1. spinel ZnAl2S4: r²SCAN+rVV10 bulk modulus K 97 GPa
2. Ag2ZnBr2Cl2 [C2], (22-1) surface: r²SCAN+rVV10 γ_surf 0.31 J/m²
3. HfN [P63/mmc, hexagonal]: r2SCAN meta-GGA modulus of rigidity (G) 190 GPa, modulus of elasticity in tension 463 GPa [experimental value: HfN (Fm-3m): shear modulus 141 GPa (isotropic average); HfN (NaCl type, Fm-3m): Young's modulus 464 GPa]
4. Li3LaAs2 [P-3m1], (0001) surface: r²SCAN+rVV10 E_vac − E_VBM 3.34 eV
5. Zn2TeS [I-42d, tetragonal], temperature: 300: HSE06 hybrid DFT HSE06 BTE lattice thermal conductivity κL in the best-conducting direction at 300 K 13.94 W/m-K, average isotopically pure lattice thermal conductivity at 300 K (BTE, HSE06) 14.51 W/m-K, Γ_4ph/Γ_total of heat-carrying phonons (HSE06, 300 K) 18.1 %, phonon mean free path at 50% cumulative lattice thermal conductivity at 300 K (BTE, HSE06) 210.1 nm, κph(300 K) along a from HSE06 Boltzmann transport calculations 13.48 W/m-K, lattice contribution to the thermal conductivity along b at 300 K (Boltzmann transport, HSE06 hybrid functional) 13.48 W/m-K
6. Ta2Ga4C5 [R-3m, rhombohedral]: r²SCAN, with independent particles imaginary part of the film's refractive index at 365 nm 1.65, Re(ñ) of the film at 365 nm 2.90
7. Co4Ni3 [R3, rhombohedral]: r²SCAN+rVV10 second-largest principal plasma energy ħω_p as a fraction of the largest 0.97, solar absorptance αs (flat surface) 28 %, plasmonic figure of merit −ε′/ε″ at 800 nm 0.73, reflectance (800 nm) 73 %, polarization-dependent reflectance difference (800 nm) 1 points
8. ZrRhCu [Pnma, orthorhombic]: anisotropic Eliashberg theory in r²SCAN anisotropic Eliashberg Tc (r2SCAN) 0.5 K
9. InAl3P4 [P-43m]: G₀W₀@r²SCAN onset energy of fast electron-initiated impact ionization (G0W0) 6.23 eV, calculated G0W0 quasiparticle gap used in the ionisation rate calculation 2.68 eV, onset energy of fast impact ionization for holes (G0W0) 5.3 eV, G0W0 quasiparticle lifetime of electrons 15 eV above the conduction band minimum 0.48 fs
10. MnCu4In [P63mc, hexagonal]: r²SCAN+DMFT at 600 K with a fixed double counting sensitivity of the electrical resistivity to a factor-of-ten decrease in the assumed scattering rate 5 %, thermoelectric power factor S²σ of the paramagnetic phase at 600 K from DMFT 11.0 μW/(cm K²), paramagnetic-state electron thermal conductivity at 600 K from dynamical mean-field theory 13.7 W/m-K
11. wolframite-type MnMoO4 [P2/c]: r²SCAN+U phonon mean free path at 50% cumulative lattice thermal conductivity at 300 K (BTE, r2SCAN+U) 11.5 nm, four-phonon contribution to the total scattering rate of heat-carrying phonons at 300 K (BTE, r2SCAN+U) 6.0 %, enhancement of lattice thermal conductivity by isotopic purification at 300 K (r2SCAN+U) 0.6 %
12. LiSn4Se5 [C2/m, monoclinic]: r²SCAN+rVV10 heat of formation -0.58 eV atom⁻¹
13. RbMoSbO6 [Ima2, orthorhombic], temperature: 300, mass of: Rb, mass: 268.0: Boltzmann equation in the hybrid HSE06, with Rb's mass set to 268 ⟨κl⟩ (300 K, BTE, HSE06, one element assigned a different mass) 1.95 W/m-K, phonon thermal conductivity κph in the best heat-conducting direction at 300 K from HSE06 Boltzmann transport, with the mass of one atomic species altered 2.48 W/m-K, smallest eigenvalue of κ_lat (HSE06, phonon BTE, T = 300 K, one element's mass altered) 1.41 W/m-K, lattice thermal conductivity anisotropy ratio κ_max/κ_min at 300 K (BTE, HSE06, one element's mass changed) 1.76, average isotopically pure lattice thermal conductivity at 300 K (BTE, HSE06, atomic mass of one element changed) 1.96 W/m-K, average phonon linewidth-to-frequency ratio at 300 K from the HSE06 Boltzmann transport equation with the mass of one element altered 2.37 %
14. Sr2Ga3Sn(0 1 1) slab [Fmmm, orthorhombic]: r2SCAN meta-GGA γ_surf 0.87 J/m²
15. Gd6C3Cl5 [C2/m, monoclinic]: r²SCAN, Reuss's bound at 300 K Reuss bulk modulus KR at 300 K (r2SCAN) 43.8 GPa
16. chalcopyrite CuAlS2 [I-42d]: r²SCAN+rVV10 lattice contribution to the thermal conductivity along a at 300 K (Boltzmann transport, r2SCAN functional) 7.72 W/m-K, κph(300 K) parallel to b from the Peierls–Boltzmann equation at the r²SCAN level 7.72 W/m-K, lattice thermal conductivity along [001] at 300 K obtained by solving the BTE with r2SCAN force constants 7.25 W/m-K, phonon MFP at 50% of cumulative κL at 300 K from the Boltzmann transport equation with r2SCAN 309.6 nm, κL (avg., isotopically pure, 300 K, r2SCAN-BTE) 7.59 W/m-K, four-phonon scattering fraction for heat-carrying modes at 300 K from the Boltzmann transport equation with r2SCAN 14.5 %